First-principles data

1. bare tungsten(110), reaction Hf(OtBu)4 → C16H35HfO4* + H* (by C-H scission; Hf(OtBu)4 = tetrakis(tert-butoxo)hafnium) at a full inhibitor layer of butanethiol (bound by BuSH → C4H9* + S* + ½ H2; 2.7 per nm²), 1.48 nm² supercell: optB88-vdW//r2SCAN+rVV10 (remark: not checked against measurements; an unconfirmed saddle; the inhibitors move aside, over an unknown barrier) ΔE‡ relative to the separated reactants 0.48 eV, activation energy E_a referenced to the adsorbed state 1.77 eV, transition-state destabilization by the inhibitor (positive if raised), inhibited minus uninhibited surface at their respective best sites 2.84 eV
2. amorphous TiO2 with 4.1 OH per nm², reaction O-H* + HfCl4 → O-HfCl3* + HCl at a full inhibitor layer of bis(dimethylamino)dimethylsilane (bound by SiMe2(NMe2)2 + H* → SiC4H12N* + C2H7N; 2.0 per nm²), 1.46 nm² cell: optB88-vdW//r2SCAN+rVV10 (remark: not checked against measurements; from a constrained structure, not a true saddle; one patch of a glass that a learned potential made; the products lie above the transition state) ΔE‡ relative to the separated reactants -0.68 eV, transition-state destabilization by the inhibitor (positive if raised), inhibited minus uninhibited surface at their respective best sites 0.70 eV
3. beta-Si3N4 (0001) with 6.0 OH and 6.0 NH groups per nm², reaction O-H* + Ru(EtCp)2 → O-Ru(EtCp)* + EtCpH (Ru(EtCp)2 = bis(ethylcyclopentadienyl)ruthenium) at a full inhibitor layer of bis(dimethylamino)dimethylsilane (bound by SiMe2(NMe2)2 + H* → SiC4H12N* + C2H7N; 2.0 per nm²), 1.50 nm² supercell: r2SCAN+rVV10 (remark: not checked against measurements; from a constrained structure, not a true saddle; the slab has a lower form) ΔE‡ relative to the separated reactants 3.52 eV, activation energy E_a referenced to the adsorbed state 4.11 eV, transition-state destabilization by the inhibitor (positive if raised), inhibited minus uninhibited surface at their respective best sites 2.66 eV
4. m-ZrO2(-111) hydroxylated with 4.5 bridging OH nm⁻², reaction O-H* + HfCl4 → O-HfCl3* + HCl at a full inhibitor layer of butanal (bound by butanal + H* → C4H9O*; 3.0 per nm²), less one molecule per cell,, 1.33 nm² supercell: r2SCAN+rVV10 (remark: not checked against measurements; from a constrained structure, not a true saddle; the true top may be higher) ΔE‡ relative to the separated reactants -2.47 eV, activation energy E_a referenced to the adsorbed state 0.47 eV, transition-state destabilization by the inhibitor (positive if raised), inhibited minus uninhibited surface at their respective best sites -0.11 eV
5. bare TiSi2 (C54) (001), reaction Ru(tmm)(CO)3 → Ru(tmm)(CO)2* + CO* (Ru(tmm)(CO)3 = tricarbonyl(trimethylenemethane)ruthenium) at a full inhibitor layer of pyridine (bound by pyridine → C5H4N* + H*; 3.8 per nm²), less one molecule per cell,, 1.57 nm² supercell: r2SCAN+rVV10 (remark: not checked against measurements; the slab has a lower form; the top may be a constrained point on the way into the layer) ΔE‡ relative to the separated reactants 1.81 eV, transition-state destabilization by the inhibitor (positive if raised), inhibited minus uninhibited surface at their respective best sites 4.20 eV
6. bare copper(111), reaction [C4H9O3P]H* + Hf(NMe2)4 → [C4H9O3P]Hf(NMe2)3* + HNMe2 (Hf(NMe2)4 = tetrakis(dimethylamido)hafnium) at a full inhibitor layer of butylphosphonic acid (bound by BuPO3H2 → PC4H10O3* + ½ H2; 5.4 per nm²), less one molecule per cell,, 1.48 nm² supercell: rev-vdW-DF2//r2SCAN+rVV10 (remark: not checked against measurements; the reference layer relaxed to a lower form) ΔE‡ relative to the separated reactants 1.17 eV, activation energy E_a referenced to the adsorbed state 1.63 eV, reaction energy from the separated reactants to the adsorbed products 1.18 eV, energy of the separated products relative to the separated reactants 0.53 eV
7. OH-terminated amorphous HfO2 (6.7 OH nm⁻²), reaction O-H* + Hf(MeCp)2Me(OMe) → O-Hf(MeCp)2(OMe)* + CH4 (Hf(MeCp)2Me(OMe) = methoxo(methyl)bis(methylcyclopentadienyl)hafnium) at a full inhibitor layer of (dimethylamino)trimethylsilane (bound by SiMe3(NMe2) + H* → SiC3H9* + C2H7N; 2.5 per nm²), less one molecule per cell,, 1.19 nm² supercell: optB88-vdW//r2SCAN+rVV10 (remark: not checked against measurements; a spectator ligand has slipped on or left its metal; an unconfirmed saddle; one patch of a glass that a learned potential made) ΔE‡ relative to the separated reactants 0.14 eV, activation energy E_a referenced to the adsorbed state 1.56 eV, transition-state destabilization by the inhibitor (positive if raised), inhibited minus uninhibited surface at their respective best sites 0.79 eV
8. TiN(100) (clean surface), reaction [C4H9S]* + ZrCl4 → Cl* + [C4H9S]ZrCl3* at a full inhibitor layer of butanethiol (bound by BuSH → C4H9S* + ½ H2; 5.6 per nm²), less one molecule per cell,, 1.78 nm² supercell: optB88-vdW//r2SCAN+rVV10 (remark: not checked against measurements; from a constrained structure, not a true saddle; the reference layer relaxed to a lower form) ΔE‡ relative to the separated reactants 0.62 eV
9. OH-terminated amorphous Al2O3 (7.2 OH nm⁻²), reaction W(CO)6 → W(CO)5* + CO at a full inhibitor layer of aniline (bound by aniline + OH* → C6H6N* + H2O; 4.5 per nm²), 1.11 nm² supercell: r2SCAN+rVV10 (remark: not checked against measurements; from a constrained structure, not a true saddle; one patch of a glass that a learned potential made; the slab has a lower form) ΔE‡ relative to the separated reactants 6.88 eV, activation energy E_a referenced to the adsorbed state 7.23 eV, transition-state destabilization by the inhibitor (positive if raised), inhibited minus uninhibited surface at their respective best sites 6.35 eV
10. methylated a-SiO2 representing SiOCH, with surface densities of 2.8 nm⁻² for Si-CH3 and 1.4 nm⁻² for OH, reaction [C4H10O3P]* + Ru(tmm)(CO)3 → [C4H10O3P]Ru(tmm)(CO)2* + CO (Ru(tmm)(CO)3 = tricarbonyl(trimethylenemethane)ruthenium) at a full inhibitor layer of butylphosphonic acid (bound by BuPO3H2 + OH* → PC4H10O3* + H2O; 0.7 per nm²), 1.45 nm² supercell: HSE06-D3(BJ)//r2SCAN+rVV10 (remark: not checked against measurements; an unconfirmed saddle; one patch of a glass that a learned potential made; the slab may have a lower form) ΔE‡ relative to the separated reactants 1.30 eV, activation energy E_a referenced to the adsorbed state 1.96 eV
11. organosilicate glass (SiCOH) with one methyl group to three Si (modelled as Si30C10O55H30), reaction Si-CH3 + H2O → Si-OH + CH4 of one molecule with one Si-CH3 bond, at one 1.83 Å bond picked as typical, with the attacked Si bonded to 3 O and 1 C, and the leaving C to 3 H and 1 Si at angles of 110°, 111° and 111° to the bond: PBE0-D3(BJ) on r2SCAN+rVV10 geometries (remark: barely checked against measurements; the glass is a bond-switching model; probably about 0.2 eV too low, to judge by coupled cluster on molecules) E_TS (vs. free gas + empty glass) 1.81 eV, E_TS − E(lowest state of the molecule beside the bond) 2.25 eV
12. amorphous InGaZnO4, reaction Ga-O + H2 → Ga-H + H-O of one molecule with one Ga-O bond, at one 2.11 Å bond picked as typical, with the attacked Ga bonded to 5 O, and the leaving O to 1 Zn, 2 In and 1 Ga at angles of 98°, 110° and 139° to the bond: r2SCAN+rVV10 (remark: barely checked against measurements; a learned potential made the glass; other bonds change too; probably about 0.2 eV too low, to judge by coupled cluster on molecules; the search is unsure in glasses with a metal; reducing the cations instead may be far more favourable) E_TS (vs. free gas + empty glass) 2.18 eV, E_TS − E(lowest state of the molecule beside the bond) 1.85 eV
13. bare ruthenium(0001), reaction Ta(NMe2)5 → Ta(NMe2)4* + NMe2* (Ta(NMe2)5 = pentakis(dimethylamido)tantalum) at a full inhibitor layer of bis(dimethylamino)dimethylsilane (bound by SiMe2(NMe2)2 → SiC6H17N2* + ½ H2; 1.9 per nm²), 1.57 nm² supercell: optB88-vdW//r2SCAN+rVV10 (remark: not checked against measurements; an unconfirmed saddle; the inhibitors move aside, over an unknown barrier) ΔE‡ relative to the separated reactants 1.72 eV, activation energy E_a referenced to the adsorbed state 2.64 eV, transition-state destabilization by the inhibitor (positive if raised), inhibited minus uninhibited surface at their respective best sites 3.26 eV
14. amorphous Ta2O5 with 4.7 OH per nm², reaction HfI4 → HfI3* + I*, 1.27 nm² cell: r2SCAN+rVV10 (remark: this method missed its lab check on barriers; a lower path may exist; one patch of a glass that a learned potential made; the saddle covers only part of the step; the slab has a lower form) ΔE‡ relative to the separated reactants -1.74 eV
15. bare Mo(110), reaction Mo(C6H6)2 → C12H11Mo* + H* (by C-H scission) at a full inhibitor layer of butanethiol (bound by BuSH → C4H9S* + ½ H2; 5.9 per nm²), less one molecule per cell,, 1.54 nm² cell: optB88-vdW//r2SCAN+rVV10 (remark: not checked against measurements; a spectator ligand has slipped on or left its metal; a structure isn't fully relaxed) ΔE‡ relative to the separated reactants 2.63 eV, transition-state destabilization by the inhibitor (positive if raised), inhibited minus uninhibited surface at their respective best sites 5.26 eV, reaction energy from the separated reactants to the adsorbed products 1.59 eV
16. amorphous MoO3 slab with a surface OH density of 4.1 per nm², modeling the native oxide on molybdenum, reaction Hf(NMe2)4 → Hf(NMe2)3* + NMe2* (Hf(NMe2)4 = tetrakis(dimethylamido)hafnium) at a full inhibitor layer of acetic acid (bound by AcOH + OH* → C2H3O2* + H2O; 4.1 per nm²), less one molecule per cell,, 1.46 nm² supercell: rev-vdW-DF2//r2SCAN+rVV10 (remark: not checked against measurements; a structure isn't fully relaxed; from a constrained structure, not a true saddle; one patch of a glass that a learned potential made; the reference layer relaxed to a lower form) ΔE‡ relative to the separated reactants -1.13 eV, transition-state destabilization by the inhibitor (positive if raised), inhibited minus uninhibited surface at their respective best sites -0.05 eV